MgZnO2 [I41/amd] / GGA-PBEsol / formation energy -2.11 eV atom⁻¹
CsCl-type LiPd [Pm-3m] / MS-B86bl / DOS near E_F (about ±0.2 eV) 0.378 states/eV per atom / mean Fermi velocity ⟨v_F⟩ 7.444 10⁵ m/s
Al2Ga5P3Sb4 [R3m, No. 160], under an applied pressure of 3 GPa / r²SCAN / volumetric strain -4.172 %
C3NbSiW [P3m1, No. 156], biaxially strained by +1.6% in the (10-10) plane / PET-OMat-S (machine-learned potential) / lowest ω_opt(Γ) (< 0 if imaginary) 65.88 cm-1
Cu3NiP6Pd2 [R-3, No. 148] / PBEsol+DMFT / largest lasting magnetic moment of any d shell in the paramagnetic regime 0.029 Bohr magnetons / largest equal-time local magnetic moment of any d shell 1.021 Bohr magnetons / effective mass enhancement 1.028
Mg5Sr [P6/mmm, No. 191] / r²SCAN (remark: without LO-TO splitting) / highest optical phonon frequency at Γ 284 cm-1
ClSY [Pmmn, No. 59] / HSE06+D3 / lattice parameter a 3.994 Å / b-axis lattice constant 5.332 Å / length of lattice vector c 7.670 Å / mass density 3.180 g cm⁻³ / ⟨d_NN⟩ 2.671 Å / average distance from S to its 4 nearest neighbors 2.721 Å
Fe4PdTi [F-43m, No. 216], at the lattice parameters of ZrFe4Pd / GGA-PBEsol (remark: doubtful) / DOS near E_F (about ±0.2 eV) 1.058 states/eV per atom / spin polarisation near the Fermi level -20.49 % / maximum site-projected spin moment 2.120 Bohr magnetons
AsAu2Ca2Sb [P3m1, No. 156] / optB88-vdW / formation energy -0.84 eV atom⁻¹
3R-NbS2 [R3m] / vdW-DF3-opt2 / V/N 19.1 A^3/atom
CsCuMgSe2 [Cmme, No. 67] / HSE / theoretical bandgap 3.35 eV
Mg3InN3 [P4/mmm] / HISS (remark: without LO-TO splitting) / highest optical phonon frequency at Γ 734 cm-1
AlAs4GaIn4Sb2 [P1, No. 1] / HSE / theoretical bandgap 0.43 eV
CuGaGe [F-43m, No. 216] / PET-OMAD-S (machine-learned potential) / Voigt–Reuss–Hill shear modulus 21.20 GPa / E_Hill 58.70 GPa / elastic stiffness coefficient c11 110.5 GPa / elastic stiffness coefficient c12 72.05 GPa / elastic stiffness coefficient c44 22.62 GPa / Poisson's ratio (Hill) 0.385
ZnAg5 [P4/mmm] / mBEEF / formation energy -0.01 eV atom⁻¹
CsO2Y [R-3m, No. 166] / GGA-PBEsol / lowest ω_opt(Γ) (< 0 if imaginary) 54.63 cm-1 / orientationally averaged electronic relative permittivity ε_r,∞ 4.161 / mean phonon thermal conductivity κ_ph at a temperature of 300 K 5.846 W/m-K / lattice thermal conductivity perpendicular to the c axis at 300 K 6.928 W/m-K / c-axis κ_lat at 300 K 3.683 W/m-K / κ_l,avg (300 K, no isotope scattering) 5.847 W/m-K
CsKO2Cl [Cm], on the lattice of CsRbO2Cl / GGA-PBEsol (remark: without LO-TO splitting) / highest optical phonon frequency at Γ 1179 cm-1
As2Li2MgZn [P-4m2, No. 115] / BEEF-vdW / formation energy -0.62 eV atom⁻¹
calcite BLuO3 [R-3c, No. 167] / r²SCAN / elastic stiffness coefficient c44 74.42 GPa / Poisson's ratio (Hill) 0.308 / longitudinal sound speed in the polycrystalline material 6.093 km s⁻¹ / transverse elastic wave velocity in the polycrystal 3.209 km s⁻¹ / Debye temperature from elastic constants 475.5 K
K3TaSe3S [Cm] / HSE / V/N 33.4 A^3/atom
C2InSZr4 [P-6m2, No. 187] / SevenNet-0 (machine-learned potential) / Voigt–Reuss–Hill shear modulus 49.17 GPa / E_Hill 130.8 GPa / elastic stiffness coefficient c11 191.1 GPa / elastic stiffness coefficient c12 86.93 GPa / elastic stiffness coefficient c13 101.0 GPa / elastic stiffness coefficient c33 199.8 GPa
BrCl5GeKTl [Imm2, No. 44] / MVS / hole effective mass m_h* harmonically averaged over directions 1.138 m_0
HfO3Sr [R-3c, No. 167], at the lattice parameters of SrTiO3 / HSE / ⟨d_NN⟩ 2.063 Å / mean bond length between the Hf site and its 6 nearest neighbours 1.987 Å
As2Li4Sr [R-3m, No. 166] / GGA-PBEsol / long-wavelength refractive index n_∞ averaged over polarisation directions 2.931
BaPdP [P-6m2] / r²SCAN / ρ(300 K) 29.9 micro-ohm cm
AlAuGa2Sb4 [C2/m, No. 12] / MACE-MPA-0 (machine-learned potential) / V/N 24.7 A^3/atom
Mg4S5Zn [I4/m, No. 87] / GGA-PBEsol / Voigt–Reuss–Hill shear modulus 53.31 GPa / E_Hill 131.3 GPa / elastic stiffness coefficient c11 151.6 GPa / elastic stiffness coefficient c12 47.87 GPa / elastic stiffness coefficient c13 45.47 GPa
AlMoPt2 [P4/mmm, No. 123] / HSE / Debye temperature from elastic constants 363.1 K
BaSr2Mg [Fm-3m] / PET-OMat-S (machine-learned potential) / lowest ω_opt(Γ) (< 0 if imaginary) 82.82 cm-1
CuLu2O4 [Cmce, No. 64], at the lattice parameters of La2CuO4 / GGA-PBEsol / ⟨d_NN⟩ 2.062 Å / mean bond length between the Lu site and its 8 nearest neighbours 2.615 Å
Cd3Pt2Sr [P6/mmm, No. 191] / r²SCAN / theoretical bandgap 0.00 eV
LaY2Cd [P4/mmm], on the lattice of LaY2In / r²SCAN / DOS near E_F (about ±0.2 eV) 1.283 states/eV per atom / mean Fermi velocity ⟨v_F⟩ 2.686 10⁵ m/s / direction-averaged Drude plasma frequency 3.500 eV / in-plane Drude plasma frequency 3.755 eV / bare c-axis plasma frequency ω_p,c 2.925 eV / bulk resistivity × MFP, directional mean 14.96 10⁻¹⁶ Ω m²